* zinc-blende ZnSe (No. 216), Ge atom occupying a Se lattice site: hybrid DFT (HSE06) nearest-neighbor Ge-Zn distance (charge state -1) 2.35 Å, magnitude of the Ge displacement from its lattice site for defect charge -1 0.10 Å, nearest-neighbor Ge-Zn distance (charge state -2) 2.32 Å, magnitude of the Ge displacement from its lattice site for defect charge -2 0.05 Å